We ran ωB97M-V//ωB97X-D3(BJ) on gaseous PdCp2 (name: bis(cyclopentadienyl)palladium) (remark: a ground state's spin is unsure) and found that its energy of the relaxed, rearranged anion relative to the anion at the neutral geometry is -0.68 eV.